Compound, Space group, System, Method, Result
Tl2SeBr6, I4/m, (213) surface, DFT (r2SCAN), surface energy σ 0.1 J m⁻²
Bi3SbTe6, "P2_1/m, monoclinic", -, r²SCAN+rVV10, calculated energy gap 0.7 eV
(221) AuCu3-type Pt3Y surface, -, -, DFT (r2SCAN), WF 4.1 eV
B2MgO4, "C2/c, monoclinic", -, hybrid DFT (HSE06), "κ_ph(300 K) along a from HSE06 Boltzmann transport calculations 14.19 W m-1 K-1; lattice thermal conductivity along the b axis at 300 K from the Boltzmann transport equation with HSE06 17.47 W m-1 K-1; c-axis lattice thermal conductivity at 300 K from the Boltzmann transport equation with HSE06 28.09 W m-1 K-1; phonon mean free path at which the normalized cumulative κ_L reaches 0.5 (BTE with HSE06, T = 300 K) 28.6 nm; mean phonon thermal conductivity κ_ph at 300 K for isotopically pure material (Boltzmann transport, HSE06) 19.53 W m-1 K-1; τ_4ph⁻¹/τ_tot⁻¹ for heat-carrying phonons at T = 300 K (HSE06, Boltzmann equation) 8.5 %"
ordered Mg0.5Zn0.5O, "P3m1, trigonal", -, DFT (r2SCAN), total magnetic moment per atom 0.0 Bohr magnetons per atom
Cu3ScSe3, "R-3, rhombohedral", -, hybrid DFT (HSE06), static dielectric constant ε_0 18
BaO6W2, "Cmcm, orthorhombic", -, DFT (r2SCAN), volumetric mass density 7.89 g/cm3; formation energy ΔE_cp relative to the most competing phases 42 meV per atom; cohesive energy (E_coh) 6.47 eV per atom; total DOS at the Fermi energy 0.28 per eV per atom
F6In2Mn, "Imma, orthorhombic", -, HSE06+D3, calculated energy gap 3.6 eV
(113) RhZn6 surface, "C2/c, monoclinic", -, r²SCAN+rVV10, WF 4.5 eV
CrO5P, "Pnma, orthorhombic", -, hybrid DFT (HSE06), calculated minimum direct band gap 3.19 eV
AuK3Te, "Pnma, orthorhombic", -, DFT (r2SCAN), volume per atom 42 A^3/atom
O7Si2Ti2, "C2/m, monoclinic", -, r²SCAN+U+rVV10, maximum local magnetic moment 0.73 Bohr magnetons; net magnetization 0.00 T; energy advantage of parallel spin alignment over the best alternative arrangement -10 meV per magnetic atom
AgI4Na5, "I4/mmm, tetragonal", -, perturbation theory (r²SCAN), ε_∞ used in AMSET 4.1
Be2CaN2, "I4/mcm, tetragonal", -, rev-vdW-DF2, volumetric mass density 2.74 g/cm3; formation energy ΔE_cp relative to the most competing phases -79 meV per atom
BiLa4Te7, "P-42m, tetragonal", -, r²SCAN+rVV10, volumetric mass density 7.18 g/cm3; formation energy ΔE_cp relative to the most competing phases 19 meV per atom; cohesive energy (E_coh) 4.67 eV per atom; total DOS at the Fermi energy 0.16 per eV per atom
As2S5Tl4, "Cm, monoclinic", -, "r²SCAN, static, by perturbation theory", largest static nonlinear optical coefficient d for parallel polarisations 33.55 pm/V; static Kurtz–Perry effective NLO coefficient d_KP 22.41 pm/V